Calculations on Hg3Re2O8 [P-1] with r2SCAN+rVV10 yield a magnetic moment of 0.00 μB/atom.